DFT results

* HfO<sub>2</sub> (#29), pair made of a silicon substitutional on hafnium and a silicon substitutional on hafnium (SiHf–SiHf), charge +1, spin 1/2, about C1 symmetry, nucleus: O with 1 Si at 1.65 Å and 2 Hf at 2.17 to 2.31 Å, 2.53 Å from the atom with the most spin: DD-PBE0 on HSE06 geometries (remark: a lower, rearranged state exists; the electron may be partly the host's own) isotropic ¹⁷O hyperfine coupling a -16.9 MHz, axial ¹⁷O hyperfine coupling b (A∥ = a + 2b) -11.7 MHz, quadrupole coupling eQVzz/h of ¹⁷O -4.41 MHz, net spin on the atom (in its Voronoi cell) 0.066 electrons
* monoclinic ZrO<sub>2</sub> (#14), pair made of a tantalum substitutional on zirconium and a nitrogen substitutional on oxygen (TaZr–NO), charge -1, spin 1/2, on the O site with 4 Zr at a mean 2.21 Å, about C1 symmetry, nucleus: O with 3 Zr at 2.15 to 2.28 Å and 1 Ta at 2.26 Å, 2.26 Å from the atom with the most spin: PBEsol on HSE06 geometries isotropic ¹⁷O hyperfine coupling a 0.62 MHz, axial ¹⁷O hyperfine coupling b (A∥ = a + 2b) -3.01 MHz, quadrupole coupling eQVzz/h of ¹⁷O 0.81 MHz, net spin on the atom (in its Voronoi cell) 0.029 electrons
* α-Al<sub>2</sub>O<sub>3</sub>, pair made of a gallium substitutional on aluminum and a carbon substitutional on aluminum (GaAl–CAl), charge 0, spin 1/2, about C1 symmetry, nucleus: O with 1 C at 1.39 Å and 3 Al at 1.96 to 2.17 Å, 1.39 Å from the atom with the most spin: PBEsol on HSE06 geometries (remark: this charge is never the stable one) isotropic ¹⁷O hyperfine coupling a -10.4 MHz, axial ¹⁷O hyperfine coupling b (A∥ = a + 2b) -13.4 MHz, quadrupole coupling eQVzz/h of ¹⁷O -8.49 MHz, net spin on the atom (in its Voronoi cell) 0.073 electrons
* monoclinic Ga<sub>2</sub>O<sub>3</sub>, pair made of a gallium-site vacancy and an indium substitutional on gallium (VGa–InGa), charge -1, spin 1, on the Ga site with 4 O at a mean 1.84 Å and the Ga site with 6 O at a mean 2.00 Å, about Cs symmetry, nucleus: O with 2 Ga at 1.98 Å, with the most spin: DD-PBE0 on HSE06 geometries isotropic ¹⁷O hyperfine coupling a -24.7 MHz, axial ¹⁷O hyperfine coupling b (A∥ = a + 2b) -68.0 MHz, quadrupole coupling eQVzz/h of ¹⁷O -14.7 MHz, net spin on the atom (in its Voronoi cell) 0.937 electrons
* MgO, sulfur substitutional on oxygen (SO), charge +3, spin 1/2, about C1 symmetry, nucleus: O with 6 Mg at 2.08 to 2.17 Å, 3.35 Å from the atom with the most spin: DD-PBE0 on HSE06 geometries (remark: this charge is never the stable one) isotropic ¹⁷O hyperfine coupling a -1.66 MHz, axial ¹⁷O hyperfine coupling b (A∥ = a + 2b) -2.46 MHz, net spin on the atom (in its Voronoi cell) 0.013 electrons
* zircon-type HfSiO<sub>4</sub>, pair made of a silicon-on-hafnium antisite and an aluminum substitutional on silicon (SiHf–AlSi), charge -2, spin 1/2, about C1 symmetry, nucleus: O with 1 Si at 1.59 Å and 1 Hf at 2.07 Å, 2.75 Å from the atom with the most spin: r2SCAN on HSE06 geometries (remark: in a test radical the isotropic part was over 25% off the all-electron value) isotropic ¹⁷O hyperfine coupling a -58.1 MHz, axial ¹⁷O hyperfine coupling b (A∥ = a + 2b) -4.60 MHz
* cubic Y<sub>2</sub>O<sub>3</sub> (#206), pair made of a silicon substitutional on yttrium and an aluminum substitutional on yttrium (SiY–AlY), charge 0, spin 1/2, on the Y site with 6 O at a mean 2.28 Å and the Y site with 6 O at a mean 2.28 Å, about C1 symmetry, nucleus: O with 1 Si at 1.66 Å and 3 Y at 2.47 to 2.79 Å, 2.72 Å from the atom with the most spin: r2SCAN on HSE06 geometries (remark: this charge is never the stable one; in a test radical the isotropic part was over 25% off the all-electron value) isotropic ¹⁷O hyperfine coupling a -36.4 MHz, axial ¹⁷O hyperfine coupling b (A∥ = a + 2b) -2.13 MHz
* low quartz (SiO<sub>2</sub>), pair made of a tin substitutional on silicon and an aluminum substitutional on silicon (SnSi–AlSi), charge +1, spin 1, about C1 symmetry, nucleus: O with 1 Al at 1.81 Å and 1 Sn at 2.05 Å, with the most spin: DD-PBE0 on HSE06 geometries (remark: HSE06, which gave the structure, may spread the hole too far) isotropic ¹⁷O hyperfine coupling a -30.3 MHz, axial ¹⁷O hyperfine coupling b (A∥ = a + 2b) -68.5 MHz, quadrupole coupling eQVzz/h of ¹⁷O -15.2 MHz, net spin on the atom (in its Voronoi cell) 0.950 electrons
* HfZrO<sub>4</sub> (#7), pair made of a silicon substitutional on hafnium and a carbon substitutional on oxygen (SiHf–CO), polar orthorhombic phase, Hf and Zr in alternate (001) planes, charge -1, spin 1/2, on the O site with 2 Hf and 2 Zr at a mean 2.19 Å, about C1 symmetry, nucleus: O with 1 Si at 1.68 Å and 2 Zr at 2.07 to 2.27 Å, 2.64 Å from the atom with the most spin: HSE06 (remark: this charge is never the stable one) isotropic ¹⁷O hyperfine coupling a -13.4 MHz, axial ¹⁷O hyperfine coupling b (A∥ = a + 2b) -4.81 MHz, quadrupole coupling eQVzz/h of ¹⁷O 3.21 MHz, field-gradient asymmetry η 0.82, net spin on the atom (in its Voronoi cell) 0.031 electrons, net s spin on the atom (in its PAW sphere) 0.002 electrons